{"formula": "tetragonal cadmium dichloride (CdCl₂)", "sg": "P4̄m2", "case": "2D sheet, 1-layer", "xc": "r2SCAN+rVV10", "formation energy [eV/atom]": -1.21}
{"formula": "Pb2MoWO8", "sg": "I-4", "xc": "r2SCAN", "remark": "doubtful: it includes the strain energy of another functional's geometry", "formation energy [eV/atom]": -2.05}
{"formula": "tetragonal HfSi₂N₄", "sg": "I4̄2d", "xc": "PBE", "remark": "doubtful: it includes the strain energy of another functional's geometry", "formation energy [eV/atom]": -1.05}
{"formula": "monoclinic zinc titanium germanide (Zn₃Ti₂Ge₃)", "sg": "C2/m", "xc": "PBEsol", "formation energy [eV/atom]": -0.27}
{"formula": "hexagonal niobium(IV) selenide (NbSe₂)", "sg": "P6₃/mmc", "case": "2D sheet, 1-layer", "xc": "LDA", "formation energy [eV/atom]": -0.83}
{"formula": "In3Ga3As2PSb3", "sg": "Pm", "xc": "PBEsol+D3(BJ)", "remark": "doubtful: it includes the strain energy of another functional's geometry", "formation energy [eV/atom]": -0.08}
{"formula": "monoclinic Ga₂Al₃As₂SbP₂", "sg": "Cm", "xc": "PBE", "formation energy [eV/atom]": -0.39}
{"formula": "rhombohedral lithium calcium magnesium silicide (Li₄CaMgSi₂)", "sg": "R3m", "xc": "PBEsol", "formation energy [eV/atom]": -0.24}
{"formula": "monoclinic cadmium mercury zinc selenide (CdHg₄ZnSe₆)", "sg": "Cm", "xc": "PBE+D3(BJ)", "remark": "doubtful: it includes the strain energy of another functional's geometry", "formation energy [eV/atom]": -0.33}
{"formula": "trigonal ordered Sn₀.₂₅Ge₀.₇₅", "sg": "P3m1", "xc": "PW91", "remark": "doubtful: it includes the strain energy of another functional's geometry", "formation energy [eV/atom]": 0.06}
{"formula": "hexagonal LiCo₂ intermetallic", "sg": "P6₃/mmc", "xc": "r2SCAN", "remark": "doubtful: it includes the strain energy of another functional's geometry", "formation energy [eV/atom]": 0.18}
{"formula": "monoclinic chromium rhenium oxide (CrReO₆)", "sg": "P2₁/m", "xc": "PBE", "remark": "doubtful: it includes the strain energy of another functional's geometry", "formation energy [eV/atom]": -1.47}
{"formula": "orthorhombic rubidium lanthanum silicide (RbLaSi₄)", "sg": "C222₁", "xc": "PBEsol", "formation energy [eV/atom]": -0.21}
{"formula": "1T-Nb₂CS₂", "sg": "P3̄m1", "case": "2D sheet, 1-layer", "xc": "PBE+D3(BJ)", "formation energy [eV/atom]": -0.96}
{"formula": "rhombohedral InSbTe₃", "sg": "R3m", "xc": "optB88-vdW", "remark": "doubtful: it includes the strain energy of another functional's geometry", "formation energy [eV/atom]": -0.17}
{"formula": "monteponite (cadmium monoxide)", "xc": "r2SCAN+rVV10", "remark": "doubtful: it includes the strain energy of another functional's geometry", "formation energy [eV/atom]": -1.32, "experimental value": "formation enthalpy = -258.2 kJ/mol (monteponite)"}
{"formula": "rhombohedral Ga₃AlP₂As₂", "sg": "R3m", "xc": "LDA", "remark": "doubtful: it includes the strain energy of another functional's geometry", "formation energy [eV/atom]": -0.41}
{"formula": "monoclinic ditantalum pentoxide (Ta₂O₅)", "sg": "Cm", "xc": "PBEsol", "formation energy [eV/atom]": -2.87, "experimental value": "Ta2O5 (phase not stated): formation enthalpy = -488.8 kcal/mol (298 K, combustion calorimetry)"}
{"formula": "cubic BaSrSnTiO₆", "sg": "F4̄3m", "xc": "PBE", "formation energy [eV/atom]": -2.62}
{"formula": "monoclinic ordered Sn₀.₅Si₀.₅O₂", "sg": "C2", "xc": "SevenNet-l3i5 (machine-learned potential)", "formation energy [eV/atom]": -2.02}
{"formula": "orthorhombic RuTeSe", "sg": "Pmn2₁", "xc": "PBE", "remark": "doubtful: it includes the strain energy of another functional's geometry", "formation energy [eV/atom]": -0.33}
{"formula": "WMoS3Te", "sg": "Pm", "case": "sheet, 1 layer", "xc": "r2SCAN+D3(BJ)", "formation energy [eV/atom]": -0.70}
{"formula": "monoclinic magnesium zinc bismuth oxide (MgZnBi₄O₁₂)", "sg": "Pm", "xc": "r2SCAN", "formation energy [eV/atom]": -1.09}
{"formula": "tetragonal potassium sodium manganese chloride (K₄Na₂MnCl₈)", "sg": "I4/mmm", "xc": "PET-OMat-S (machine-learned potential)", "formation energy [eV/atom]": -1.88}